Calculated properties

| compound | method | minimum Mg-Mg distance [angstrom] | minimum interatomic distance between Mg and O [angstrom] | minimum O-O distance [angstrom] |
|---|---|---|---|---|
| Σ11 (113)[1-10] symmetric tilt grain boundary in rock-salt MgO | DFT-r2SCAN | 2.61 | 1.98 | 2.68 |